| Crystal | Space group | System | Functional | Remark | Result |
|---|---|---|---|---|---|
| Be atom dissolved interstitially in amorphous Ni₆₀Nb₄₀ | - | relaxed from the largest voids, mean over sites | r²SCAN | this method missed its lab check; a learned potential made the glass; other atoms move most in some hops; single hops understate the barrier to diffusion | migration barrier of the lowest-energy single hop, relative to its starting site 1.15 eV |
| CoSi₂ | #225 | randomly placed Ir atoms on Co sites, 12.1 per 100 lattice sites, or 36% of the Co sites, atoms at rest, averaged over directions | PBEsol + Kubo-Greenwood | a cell changed shape, which a film might not allow | residual (zero-temperature) resistivity 44.7 μΩ·cm; concentration-normalised residual resistivity of the defects 3.7 μΩ cm per % of sites |